DFT results

Substitutional silver on the tantalum site in M'-type O₄TaY (1/4 substitution) was studied in MACE-MPA-0+D3(BJ) (machine-learned potential), where its substitution energy equals 13.24 eV.